Computed values

r2SCAN+rVV10 predicts that polar orthorhombic (Pca21) ZrO2 with Y on 3.12% of the cation sites and Ta on 3.12% of the cation sites (stress-free, one quasi-random Zr30YTaO64 cell) (remark: not checked against measurements) has a VRH bulk modulus of 208 GPa and a VRH shear modulus of 108 GPa.
HSE06 predicts that La,Ti-codoped polar orthorhombic (Pca2_1) Hf0.5Zr0.5O2 with La on 6.25% and Ti on 3.12% of the cation sites and compensating vacancies on 1.56% of the O sites (cell and ions relaxed to zero stress, single Zr15Hf14La2TiO63 SQS cell) (remark: not checked against measurements) has a VRH bulk modulus of 174 GPa and a VRH shear modulus of 93 GPa.
r²SCAN gives polar orthorhombic (Pca21) HfO2 with Co on 6.25% of the cation sites and compensating vacancies on 3.12% of the O sites (stress-free, one quasi-random Hf30Co2O62 cell) (remark: not checked against measurements) a VRH bulk modulus of 203 GPa and a VRH shear modulus of 102 GPa.
r²SCAN gives erbium-doped HfO2 in the polar Pca2_1 phase, Er on 12.5% of cation sites with compensating V_O on 3.12% of O sites (cell and ions relaxed to zero stress, single Hf28Er4O62 SQS cell) (remark: not checked against measurements) a VRH bulk modulus of 208 GPa and a VRH shear modulus of 94 GPa.
HSE06 predicts that La,Al-codoped polar orthorhombic (Pca2_1) HfO2 with La on 6.25% and Al on 6.25% of the cation sites and compensating vacancies on 3.12% of the O sites (cell and ions relaxed to zero stress, single Hf28La2Al2O62 SQS cell) (remark: not checked against measurements; the polar phase is strongly distorted) has a VRH bulk modulus of 170 GPa and a VRH shear modulus of 79 GPa.
r2SCAN+rVV10 predicts that polar orthorhombic (Pca21) Hf0.5Zr0.5O2 with Al on 6.25% of the cation sites, Gd on 6.25% of the cation sites and compensating vacancies on 3.12% of the O sites (stress-free, one quasi-random Hf14Zr14Al2Gd2O62 cell) (remark: not checked against measurements; uncertain, as one strain is very soft) has a VRH bulk modulus of 204 GPa and a VRH shear modulus of 78 GPa.
r2SCAN+rVV10 gives the P21/c monoclinic phase of Hf0.5Zr0.5O2 with Ge dopants occupying 25% of cation sites (cell and ions relaxed to zero stress, single Hf12Zr12Ge8O64 SQS cell) (remark: not checked against measurements; the monoclinic phase is strongly distorted) a VRH bulk modulus of 182 GPa and a VRH shear modulus of 68 GPa.
r²SCAN gives polar orthorhombic (Pca21) ZrO2 with Ge on 3.12% of the cation sites and uncompensated vacancies on 3.12% of the O sites (stress-free, one quasi-random Zr31GeO62 cell) (remark: not checked against measurements) a VRH bulk modulus of 189 GPa and a VRH shear modulus of 96 GPa.